DFT results

With rev-vdW-DF2, we obtain for Al7 P1 Sb6 [I-4m2, #119] (remark: doubtful: it includes the strain energy of another functional's geometry) an enthalpy of formation of -0.20 eV/atom.
With hybrid DFT (HSE06), we obtain for Cd1 Pt5 Sb1 [P4/mmm, #123] an enthalpy of formation of -0.42 eV/atom.